Formula; Case; Method; Remark; Result
polar o-phase (Pca21) HfO2 (111) film with 5 layers of metal ions and vacuum on both sides; polar c axis, coverage of 3 NH3 per 45 Å² on each face; r2SCAN+rVV10; "the same calculation in HSE06 missed its lab check; sensitive to the arrangement of H; the k-mesh can miss a band edge"; "ionisation energy (from the bulk band edge, polarization's positive face) 3.82 eV; ionisation energy (from the bulk band edge, polarization's negative face) 5.42 eV"
a free-standing (-101) film of 8 cation layers cut from monoclinic (P21/c) Hf0.5Zr0.5O2; Hf and Zr in alternate planes, with 3 H2O taken up on each face per 35 Å² cell; one-shot HSE06 on r2SCAN+rVV10 orbitals and geometries; "this method missed its lab check; sensitive to the arrangement of H; the k-mesh can miss a band edge"; ionisation energy (from the bulk band edge, mean of both faces) 7.08 eV
polar o-phase (Pca21) ZrO2 (111) film with 5 layers of metal ions and vacuum on both sides; polar direction c, N-for-O substitution on the positive side and F-for-O on the negative side, each at 1 per 46 Å²; one-shot HSE06 on r2SCAN+rVV10 orbitals and geometries; "this method missed its lab check; the k-mesh can miss a band edge"; "ionisation energy (from the bulk band edge, polarization's positive face) 7.59 eV; ionisation energy (from the bulk band edge, polarization's negative face) 7.90 eV"
a free-standing (100) film of 8 cation layers cut from rock salt (Fm-3m) MgO; 2×2 cell, with 2 × (O replaced by 2 F) on each face per 35 Å² cell; r2SCAN+rVV10; "not checked against measurements; the k-mesh can miss a band edge"; "ionisation energy (mean of both faces) 6.56 eV; electron affinity (mean of both faces) 2.40 eV; calculated band gap (counting any surface states) 4.17 eV"
free-standing rutile (P42/mnm) GeO2(101) slab with 5 cation layers; clean slab; one-shot HSE06 on r2SCAN+rVV10 orbitals and geometries; "not checked against measurements; the k-mesh can miss a band edge"; "ionisation energy (mean of both faces) 8.68 eV; electron affinity (mean of both faces) 5.30 eV; calculated band gap (counting any surface states) 3.38 eV"
a free-standing (110) film of 4 cation layers cut from rutile (P42/mnm) TiO2; 2×1 cell, with 1 × (O replaced by 2 F) on each face per 38 Å² cell; r2SCAN+rVV10; "the same calculation in HSE06 missed its lab check; the k-mesh can miss a band edge"; ionisation energy (from the bulk band edge, mean of both faces) 8.08 eV
substrate-free (010) film of beta-Ga2O3 (C2/m) made up of 7 cationic layers; Miller indices referred to a 12.2 × 3.0 × 5.8 Å cell, clean surface; one-shot HSE06 on r2SCAN+rVV10 orbitals and geometries; "this method missed its lab check; it may have no barrier to the lower form; only metastable; the k-mesh can miss a band edge"; "ionisation energy (from the bulk band edge, face with the higher vacuum level) 8.55 eV; ionisation energy (from the bulk band edge, face with the lower vacuum level) 8.36 eV"